{"compound": "Ti4Ga2GeC", "space_group": "P-6m2, hexagonal", "system": "2/2 SL", "method": "SevenNet-0 (machine-learned potential)", "Hill shear modulus [GPa]": 42.87, "polycrystalline Young's modulus (Hill) [GPa]": 115.7, "polycrystalline Poisson's ratio ν (Hill average)": 0.350, "longitudinal sound velocity vl (polycrystalline) [km s⁻¹]": 5.718, "transverse acoustic velocity vT in polycrystalline form [km s⁻¹]": 2.748, "Debye temperature from elastic constants [K]": 371.4}
{"compound": "Ta6AgAu", "space_group": "P4/mmm, tetragonal", "system": "1/1 SL", "method": "EAM (force field)", "Hill shear modulus [GPa]": 54.85, "polycrystalline Young's modulus (Hill) [GPa]": 148.8, "c11 [GPa]": 222.8, "c12 [GPa]": 148.7, "c13 [GPa]": 152.1, "c33 [GPa]": 208.7}
{"compound": "Ca2Ni3CuSi2", "space_group": "P3m1, trigonal", "method": "SevenNet-0 (machine-learned potential)", "Hill shear modulus [GPa]": 28.94, "polycrystalline Young's modulus (Hill) [GPa]": 75.40, "c11 [GPa]": 158.9, "c12 [GPa]": 69.60, "c13 [GPa]": 27.36, "c33 [GPa]": 71.08}
{"compound": "NbWIr6", "space_group": "P-3m1, trigonal", "system": "2/2 SL", "method": "MACE-MPA-0 (machine-learned potential)", "Hill shear modulus [GPa]": 191.1, "polycrystalline Young's modulus (Hill) [GPa]": 492.8, "polycrystalline Poisson's ratio ν (Hill average)": 0.290, "longitudinal sound velocity vl (polycrystalline) [km s⁻¹]": 5.687, "transverse acoustic velocity vT in polycrystalline form [km s⁻¹]": 3.095, "Debye temperature from elastic constants [K]": 417.9}
{"compound": "CuAgSc2S4", "space_group": "I-4, tetragonal", "system": "1/1 SL", "method": "MACE-MPA-0 (machine-learned potential)", "Hill shear modulus [GPa]": 10.22, "polycrystalline Young's modulus (Hill) [GPa]": 28.97, "highest zone-center phonon frequency of the computed cell [cm⁻¹]": 324.2, "polycrystalline Poisson's ratio ν (Hill average)": 0.418, "longitudinal sound velocity vl (polycrystalline) [km s⁻¹]": 4.538, "transverse acoustic velocity vT in polycrystalline form [km s⁻¹]": 1.703}
{"compound": "Zr2WSiGe", "space_group": "P2/m, monoclinic", "system": "4/4 SL", "method": "PET-MAD-S 1.6 (machine-learned potential)", "Hill shear modulus [GPa]": 106.1, "polycrystalline Young's modulus (Hill) [GPa]": 258.0, "polycrystalline Poisson's ratio ν (Hill average)": 0.216, "longitudinal sound velocity vl (polycrystalline) [km s⁻¹]": 5.721, "transverse acoustic velocity vT in polycrystalline form [km s⁻¹]": 3.443, "Debye temperature from elastic constants [K]": 438.1}
{"compound": "Ti4Cu3Ni3", "space_group": "Cmmm, orthorhombic", "system": "1/1 SL", "method": "MACE-MPA-0 (machine-learned potential)", "Hill shear modulus [GPa]": 29.11, "polycrystalline Young's modulus (Hill) [GPa]": 81.40, "polycrystalline Poisson's ratio ν (Hill average)": 0.398, "longitudinal sound velocity vl (polycrystalline) [km s⁻¹]": 5.009, "transverse acoustic velocity vT in polycrystalline form [km s⁻¹]": 2.058, "Debye temperature from elastic constants [K]": 291.3}
{"compound": "CaLaCuSe3", "space_group": "P21/m, monoclinic", "method": "PET-OMat-S (machine-learned potential)", "Hill shear modulus [GPa]": 18.52, "polycrystalline Young's modulus (Hill) [GPa]": 48.87, "highest zone-center phonon frequency of the computed cell [cm⁻¹]": 189.7, "polycrystalline Poisson's ratio ν (Hill average)": 0.319, "longitudinal sound velocity vl (polycrystalline) [km s⁻¹]": 3.718, "transverse acoustic velocity vT in polycrystalline form [km s⁻¹]": 1.915}
{"compound": "VAu2", "space_group": "Immm, orthorhombic", "method": "SevenNet-l3i5 (machine-learned potential)", "remark": "doubtful: it relaxed to a cell whose proportions differ from the given one's by over 8%", "Hill shear modulus [GPa]": 26.25, "polycrystalline Young's modulus (Hill) [GPa]": 74.17, "highest zone-center phonon frequency of the computed cell [cm⁻¹]": 179.4, "polycrystalline Poisson's ratio ν (Hill average)": 0.413}
{"compound": "FeRuSi4", "space_group": "Pmma, orthorhombic", "system": "2/2 SL", "method": "PET-OMat-S (machine-learned potential)", "Hill shear modulus [GPa]": 92.23, "polycrystalline Young's modulus (Hill) [GPa]": 234.4, "polycrystalline Poisson's ratio ν (Hill average)": 0.271, "longitudinal sound velocity vl (polycrystalline) [km s⁻¹]": 7.308, "transverse acoustic velocity vT in polycrystalline form [km s⁻¹]": 4.099, "Debye temperature from elastic constants [K]": 569.3}
{"compound": "MnPd2Ge", "space_group": "Cmcm", "method": "MACE-MPA-0 (machine-learned potential)", "Hill shear modulus [GPa]": 39.96, "polycrystalline Young's modulus (Hill) [GPa]": 108.2, "polycrystalline Poisson's ratio ν (Hill average)": 0.354, "longitudinal sound velocity vl (polycrystalline) [km s⁻¹]": 4.378, "transverse acoustic velocity vT in polycrystalline form [km s⁻¹]": 2.081, "Debye temperature from elastic constants [K]": 280.7}
{"compound": "CsCl-type NiMn", "method": "PET-OMat-S (machine-learned potential)", "Hill shear modulus [GPa]": 49.28, "polycrystalline Young's modulus (Hill) [GPa]": 134.2, "polycrystalline Poisson's ratio ν (Hill average)": 0.362}
{"compound": "TaNb3Co2Ni2", "space_group": "I4mm, tetragonal", "system": "1/1 SL", "method": "SevenNet-l3i5 (machine-learned potential)", "Hill shear modulus [GPa]": 52.34, "polycrystalline Young's modulus (Hill) [GPa]": 146.9, "c11 [GPa]": 349.4, "c12 [GPa]": 160.7, "c13 [GPa]": 221.2, "c33 [GPa]": 399.3}
{"compound": "VRu3", "space_group": "Pm-3m", "method": "MACE-MPA-0 (machine-learned potential)", "Hill shear modulus [GPa]": 112.5, "polycrystalline Young's modulus (Hill) [GPa]": 295.4, "c11 [GPa]": 361.8, "c12 [GPa]": 212.8, "c44 [GPa]": 148.4, "highest zone-center phonon frequency of the computed cell [cm⁻¹]": 146.3}
{"compound": "LaRuIrAsSi", "space_group": "P4mm, tetragonal", "system": "1/1 SL", "method": "MACE-MPA-0 (machine-learned potential)", "Hill shear modulus [GPa]": 71.58, "polycrystalline Young's modulus (Hill) [GPa]": 181.1, "polycrystalline Poisson's ratio ν (Hill average)": 0.265, "longitudinal sound velocity vl (polycrystalline) [km s⁻¹]": 4.807, "transverse acoustic velocity vT in polycrystalline form [km s⁻¹]": 2.717, "Debye temperature from elastic constants [K]": 341.2}
{"compound": "LaFeGe", "space_group": "P4/nmm, tetragonal", "method": "MACE-MPA-0 (machine-learned potential)", "Hill shear modulus [GPa]": 28.02, "polycrystalline Young's modulus (Hill) [GPa]": 70.54, "c11 [GPa]": 106.1, "c12 [GPa]": 17.67, "c13 [GPa]": 34.02, "c33 [GPa]": 61.67}
{"compound": "LaCoIn2Bi", "space_group": "P4/mmm, tetragonal", "method": "PET-OMat-S (machine-learned potential)", "Hill shear modulus [GPa]": 23.07, "polycrystalline Young's modulus (Hill) [GPa]": 60.97, "c11 [GPa]": 137.1, "c12 [GPa]": 19.90, "c13 [GPa]": 28.91, "c33 [GPa]": 88.94}
{"compound": "Ti2Ni3", "space_group": "I4/mmm", "method": "EAM (force field)", "remark": "doubtful: it relaxed to a cell whose proportions differ from the given one's by over 8%", "Hill shear modulus [GPa]": 40.34, "polycrystalline Young's modulus (Hill) [GPa]": 109.5, "c11 [GPa]": 141.3, "c12 [GPa]": 126.8, "c13 [GPa]": 118.6, "c33 [GPa]": 145.1}
{"compound": "Co2Cu3Pd3", "space_group": "Pmmm, orthorhombic", "system": "1/1 SL", "method": "MACE-MPA-0 (machine-learned potential)", "Hill shear modulus [GPa]": 57.90, "polycrystalline Young's modulus (Hill) [GPa]": 153.9, "polycrystalline Poisson's ratio ν (Hill average)": 0.329, "longitudinal sound velocity vl (polycrystalline) [km s⁻¹]": 4.806, "transverse acoustic velocity vT in polycrystalline form [km s⁻¹]": 2.426, "Debye temperature from elastic constants [K]": 342.2}
{"compound": "Cu3Ni3Li2", "space_group": "R-3m, rhombohedral", "system": "1/1 SL", "method": "MACE-MPA-0 (machine-learned potential)", "Hill shear modulus [GPa]": 48.42, "polycrystalline Young's modulus (Hill) [GPa]": 126.8, "polycrystalline Poisson's ratio ν (Hill average)": 0.310, "longitudinal sound velocity vl (polycrystalline) [km s⁻¹]": 5.049, "transverse acoustic velocity vT in polycrystalline form [km s⁻¹]": 2.651, "Debye temperature from elastic constants [K]": 391.4}
{"compound": "ZrTiSi", "space_group": "Pma2", "system": "2 + 2 superlattice", "method": "PET-MAD-S 1.6 (machine-learned potential)", "Hill shear modulus [GPa]": 48.94, "polycrystalline Young's modulus (Hill) [GPa]": 128.7, "polycrystalline Poisson's ratio ν (Hill average)": 0.315, "longitudinal sound velocity vl (polycrystalline) [km s⁻¹]": 5.912, "transverse acoustic velocity vT in polycrystalline form [km s⁻¹]": 3.071, "Debye temperature from elastic constants [K]": 391.6}
{"compound": "BaCa2Zn2CdIn", "space_group": "R-3m, rhombohedral", "system": "2/2 SL", "method": "PET-MAD-S 1.6 (machine-learned potential)", "Hill shear modulus [GPa]": 16.06, "polycrystalline Young's modulus (Hill) [GPa]": 40.99, "c11 [GPa]": 63.70, "c12 [GPa]": 23.44, "c13 [GPa]": 19.94, "c33 [GPa]": 34.36}
{"compound": "LiCuAl2Se2S2", "space_group": "P-4, tetragonal", "system": "2/2 SL", "method": "PET-OMat-S (machine-learned potential)", "Hill shear modulus [GPa]": 25.76, "polycrystalline Young's modulus (Hill) [GPa]": 66.87, "polycrystalline Poisson's ratio ν (Hill average)": 0.298, "longitudinal sound velocity vl (polycrystalline) [km s⁻¹]": 5.103, "transverse acoustic velocity vT in polycrystalline form [km s⁻¹]": 2.738, "Debye temperature from elastic constants [K]": 330.3}
{"compound": "Co8N", "space_group": "Fm-3m, cubic", "method": "SevenNet-l3i5 (machine-learned potential)", "Hill shear modulus [GPa]": 63.03, "polycrystalline Young's modulus (Hill) [GPa]": 168.8, "c11 [GPa]": 237.0, "c12 [GPa]": 143.3, "c44 [GPa]": 76.90, "polycrystalline Poisson's ratio ν (Hill average)": 0.339}
{"compound": "B2 MoW", "system": "1/1 SL", "method": "PET-OMAD-S (machine-learned potential)", "Hill shear modulus [GPa]": 107.7, "polycrystalline Young's modulus (Hill) [GPa]": 286.2, "polycrystalline Poisson's ratio ν (Hill average)": 0.329, "longitudinal sound velocity vl (polycrystalline) [km s⁻¹]": 5.310, "transverse acoustic velocity vT in polycrystalline form [km s⁻¹]": 2.680, "Debye temperature from elastic constants [K]": 358.8}
{"compound": "SmInSe2", "space_group": "R-3m, rhombohedral", "method": "PET-OMat-S (machine-learned potential)", "Hill shear modulus [GPa]": 21.44, "polycrystalline Young's modulus (Hill) [GPa]": 53.55, "c11 [GPa]": 64.80, "c12 [GPa]": 17.13, "c13 [GPa]": 23.07, "c33 [GPa]": 63.63}
{"compound": "VPdAu", "space_group": "Pmmn", "system": "2 + 2 superlattice", "method": "SevenNet-l3i5 (machine-learned potential)", "Hill shear modulus [GPa]": 46.93, "polycrystalline Young's modulus (Hill) [GPa]": 129.7, "polycrystalline Poisson's ratio ν (Hill average)": 0.382, "longitudinal sound velocity vl (polycrystalline) [km s⁻¹]": 4.394, "transverse acoustic velocity vT in polycrystalline form [km s⁻¹]": 1.924, "Debye temperature from elastic constants [K]": 259.6}
{"compound": "AgScS2", "space_group": "I-42d", "method": "PET-MAD-S 1.6 (machine-learned potential)", "Hill shear modulus [GPa]": 7.39, "polycrystalline Young's modulus (Hill) [GPa]": 21.24, "c11 [GPa]": 61.82, "c12 [GPa]": 51.61, "c13 [GPa]": 53.54, "c33 [GPa]": 64.10}
{"compound": "In2Ga2PN2Sb", "space_group": "C2, monoclinic", "system": "1/1 SL", "method": "MACE-MPA-0 (machine-learned potential)", "Hill shear modulus [GPa]": 26.73, "polycrystalline Young's modulus (Hill) [GPa]": 71.52, "highest zone-center phonon frequency of the computed cell [cm⁻¹]": 450.5, "polycrystalline Poisson's ratio ν (Hill average)": 0.338, "longitudinal sound velocity vl (polycrystalline) [km s⁻¹]": 4.329, "transverse acoustic velocity vT in polycrystalline form [km s⁻¹]": 2.144}
{"compound": "LaYPt4Ga4", "space_group": "P4/nmm, tetragonal", "system": "2/2 SL", "method": "SevenNet-0 (machine-learned potential)", "Hill shear modulus [GPa]": 4.54, "polycrystalline Young's modulus (Hill) [GPa]": 13.43, "c11 [GPa]": 109.8, "c12 [GPa]": 99.87, "c13 [GPa]": 109.9, "c33 [GPa]": 133.7}
{"compound": "VCoSi", "space_group": "P63/mmc, hexagonal", "method": "PET-OMat-S (machine-learned potential)", "Hill shear modulus [GPa]": 61.75, "polycrystalline Young's modulus (Hill) [GPa]": 167.9, "c11 [GPa]": 332.4, "c12 [GPa]": 181.2, "c13 [GPa]": 129.1, "c33 [GPa]": 274.2}
{"compound": "BaSrMg6Ag4", "space_group": "Pmmm, orthorhombic", "system": "1/1 SL", "method": "PET-OMat-S (machine-learned potential)", "Hill shear modulus [GPa]": 16.60, "polycrystalline Young's modulus (Hill) [GPa]": 43.20, "polycrystalline Poisson's ratio ν (Hill average)": 0.301, "longitudinal sound velocity vl (polycrystalline) [km s⁻¹]": 3.655, "transverse acoustic velocity vT in polycrystalline form [km s⁻¹]": 1.950, "Debye temperature from elastic constants [K]": 220.5}